Formula & Space group & Method & V/N [Å³ per atom] \\
\hline
ordered Hf0.75Zr0.25N & Pm-3m, no. 221 & DFT (PBE) & 11.8 \\
Au4 Ge1 Pb1 & I-4m2, no. 119 & DFT (PBE) & 21.3 \\